Computed values

## Cl-terminated Si(111) (one Cl per surface Si atom), recoil ejection of Cl from the surface, 1.15 nm² cell at 0 K, topmost Cl with 1 Cl-Si bond to the surface, kick at 50° from the outward normal and a random open azimuth
r²SCAN molecular dynamics results
remark: this method missed its lab check on differences between elements' cohesive energies; from the kinematics of one elastic head-on hit from behind, so not a sputtering threshold
min. He ion impact energy for threshold recoil: 16.5 eV
min. Ne ion impact energy for threshold recoil: 6.51 eV
min. Ar ion impact energy for threshold recoil: 6.04 eV
min. Kr ion impact energy for threshold recoil: 7.20 eV
min. Xe ion impact energy for threshold recoil: 8.99 eV
incident e⁻ energy at the onset of ejection by direct momentum transfer: 89.4 keV

## fluorinated bixbyite Y2O3(111) (3.1 bridging F nm⁻²), recoil ejection of O from the surface, O atom 1.78 Å below the topmost atom, with 4 O-Y bonds to the surface, recoil along the outward surface normal, 1.94 nm² cell, 0 K
r²SCAN molecular dynamics results
remark: not checked against measurements; from the kinematics of one elastic head-on hit from behind, so not a sputtering threshold
min. He ion impact energy for threshold recoil: 18.3 eV
min. Ne ion impact energy for threshold recoil: 11.9 eV
min. Ar ion impact energy for threshold recoil: 14.3 eV
min. Kr ion impact energy for threshold recoil: 21.8 eV
min. Xe ion impact energy for threshold recoil: 30.3 eV
incident e⁻ energy at the onset of ejection by direct momentum transfer: 79.3 keV

## α-cristobalite SiO2(101) surface with 4.9 F atoms per nm², recoil ejection of Si from the surface, Si atom 2.44 Å below the topmost atom, with 4 Si-O bonds to the surface, recoil along the outward surface normal, 1.63 nm² cell, 0 K
r²SCAN molecular dynamics results
remark: not checked against measurements; it probably has to squeeze past another atom; from the kinematics of one elastic head-on hit from behind, so not a sputtering threshold
min. He ion impact energy for threshold recoil: 70.8 eV
min. Ne ion impact energy for threshold recoil: 31.8 eV
min. Ar ion impact energy for threshold recoil: 31.9 eV
min. Kr ion impact energy for threshold recoil: 41.1 eV
min. Xe ion impact energy for threshold recoil: 53.2 eV
incident e⁻ energy at the onset of ejection by direct momentum transfer: 305 keV

## fluorinated anatase TiO2(001), with 4.7 terminal F per nm², recoil ejection of Ti from the surface, kick along the outward normal to the Ti atom, which has 5 Ti-O bonds to the surface and lies 1.67 Å below the highest atom, 1.28 nm² cell at 0 K
r²SCAN molecular dynamics results
remark: not checked against measurements; the free atom's calculated spin isn't the real one's; from the kinematics of one elastic head-on hit from behind, so not a sputtering threshold
min. He ion impact energy for threshold recoil: 55.2 eV
min. Ne ion impact energy for threshold recoil: 18.9 eV
min. Ar ion impact energy for threshold recoil: 15.9 eV
min. Kr ion impact energy for threshold recoil: 17.0 eV
min. Xe ion impact energy for threshold recoil: 20.1 eV
incident e⁻ energy at the onset of ejection by direct momentum transfer: 271 keV

## (110) face of In0.5Ga0.5As with no adsorbed species, recoil ejection of As from the surface, 0 K, 1.46 nm² cell, As kicked outward along the normal, 2 As-Ga and 1 As-In bonds to the surface, 0.18 Å below the topmost atom
r²SCAN molecular dynamics results
remark: not checked against measurements; a weaker kick sends it skimming sideways, and might free it in the end; from the kinematics of one elastic head-on hit from behind, so not a sputtering threshold
min. He ion impact energy for threshold recoil: 38.4 eV
min. Ne ion impact energy for threshold recoil: 11.1 eV
min. Ar ion impact energy for threshold recoil: 8.15 eV
min. Kr ion impact energy for threshold recoil: 7.42 eV
min. Xe ion impact energy for threshold recoil: 7.99 eV
incident e⁻ energy at the onset of ejection by direct momentum transfer: 210 keV

## initially adsorbate-free Mo(110) slab with S added at an areal density of 3.6 nm⁻², recoil ejection of Mo from the surface, Mo given momentum along the outward surface normal, 10 Mo-Mo and 1 Mo-S bonds to the rest of the surface, Δz = 1.68 Å below the highest atom, 0.84 nm² cell, 0 K
r²SCAN molecular dynamics results
remark: this method missed its lab check on differences between elements' cohesive energies; it probably has to squeeze past another atom; from the kinematics of one elastic head-on hit from behind, so not a sputtering threshold
min. He ion impact energy for threshold recoil: 50.0 eV
min. Ne ion impact energy for threshold recoil: 13.4 eV
min. Ar ion impact energy for threshold recoil: 9.26 eV
min. Kr ion impact energy for threshold recoil: 7.72 eV
min. Xe ion impact energy for threshold recoil: 7.88 eV
incident e⁻ energy at the onset of ejection by direct momentum transfer: 267 keV

## initially bare Ru(0001), then modified (added O: 5.3 per nm²), recoil ejection of Ru from the surface, kick along the outward normal to the Ru atom, which has 9 Ru-Ru and 2 Ru-O bonds to the surface and lies 1.21 Å below the highest atom, 0.76 nm² cell at 0 K
r²SCAN molecular dynamics results
remark: this method missed its lab check on differences between elements' cohesive energies; it probably has to squeeze past another atom; from the kinematics of one elastic head-on hit from behind, so not a sputtering threshold
min. He ion impact energy for threshold recoil: 74.4 eV
min. Ne ion impact energy for threshold recoil: 19.6 eV
min. Ar ion impact energy for threshold recoil: 13.4 eV
min. Kr ion impact energy for threshold recoil: 11.0 eV
min. Xe ion impact energy for threshold recoil: 11.1 eV
incident e⁻ energy at the onset of ejection by direct momentum transfer: 369 keV

## initially bare MgO(100), then modified (O replaced by 2 F: 5.7 per nm²), recoil ejection of F from the surface, kick along the outward normal to the F atom, which has 3 F-Mg bonds to the surface and is outermost, 1.41 nm² cell at 0 K
r²SCAN molecular dynamics results
remark: not checked against measurements; the fragment may still share charge with the slab where its flight was stopped; from the kinematics of one elastic head-on hit from behind, so not a sputtering threshold
min. He ion impact energy for threshold recoil: 17.2 eV
min. Ne ion impact energy for threshold recoil: 9.91 eV
min. Ar ion impact energy for threshold recoil: 11.3 eV
min. Kr ion impact energy for threshold recoil: 16.4 eV
min. Xe ion impact energy for threshold recoil: 22.4 eV
incident e⁻ energy at the onset of ejection by direct momentum transfer: 79.6 keV

## (100) face of VN with no adsorbed species, recoil ejection of V from the surface, V atom 0.33 Å below the topmost atom, with 5 V-N bonds to the surface, recoil along the outward surface normal, 0.67 nm² cell, 0 K
r²SCAN molecular dynamics results
remark: not checked against measurements; r2SCAN probably overstates the slab's magnetism; the free atom's calculated spin isn't the real one's; from the kinematics of one elastic head-on hit from behind, so not a sputtering threshold
min. He ion impact energy for threshold recoil: 29.8 eV
min. Ne ion impact energy for threshold recoil: 9.91 eV
min. Ar ion impact energy for threshold recoil: 8.18 eV
min. Kr ion impact energy for threshold recoil: 8.57 eV
min. Xe ion impact energy for threshold recoil: 10.0 eV
incident e⁻ energy at the onset of ejection by direct momentum transfer: 162 keV

## initially bare cubic TaN(100), then modified (N replaced by 3 Cl: 5.2 per nm²), recoil ejection of Cl from the surface, outermost Cl atom with 4 Cl-Ta bonds to the surface, recoil along the outward surface normal, 0.77 nm² cell, 0 K
r²SCAN molecular dynamics results
remark: not checked against measurements; the fragment may still share charge with the slab where its flight was stopped; from the kinematics of one elastic head-on hit from behind, so not a sputtering threshold
min. He ion impact energy for threshold recoil: 13.4 eV
min. Ne ion impact energy for threshold recoil: 5.30 eV
min. Ar ion impact energy for threshold recoil: 4.92 eV
min. Kr ion impact energy for threshold recoil: 5.87 eV
min. Xe ion impact energy for threshold recoil: 7.32 eV
incident e⁻ energy at the onset of ejection by direct momentum transfer: 73.9 keV

## (-111) surface of monoclinic ZrO2, originally clean, then F-substituted (O replaced by 2 F, 3.0 per nm²), recoil ejection of Zr from the surface, 0 K, 1.33 nm² cell, Zr kicked outward along the normal, 4 Zr-O and 3 Zr-F bonds to the surface, 1.76 Å below the topmost atom
r²SCAN molecular dynamics results
remark: not checked against measurements; may be off, as the trajectory didn't conserve energy well; the free atom's calculated spin isn't the real one's; it passes close to another atom; a weaker kick sends it skimming sideways, and might free it in the end; from the kinematics of one elastic head-on hit from behind, so not a sputtering threshold
min. He ion impact energy for threshold recoil: 122 eV
min. Ne ion impact energy for threshold recoil: 33.0 eV
min. Ar ion impact energy for threshold recoil: 23.1 eV
min. Kr ion impact energy for threshold recoil: 19.6 eV
min. Xe ion impact energy for threshold recoil: 20.3 eV
incident e⁻ energy at the onset of ejection by direct momentum transfer: 535 keV